First-principles data

According to r2SCAN meta-GGA, the praseodymium chromium boride PrCrB4 in Pbam has a mean Bader basin volume (Pr) of 16.5 Å³, a mean Bader basin volume (Cr) of 10.0 Å³ and a mean Bader basin volume (B) of 9.5 Å³.

According to r2SCAN meta-GGA, Y2Pd4Ga3 in Cmce has a mean Bader basin volume (Y) of 15.3 Å³, a mean Bader basin volume (Pd) of 21.0 Å³ and a mean Bader basin volume (Ga) of 15.2 Å³.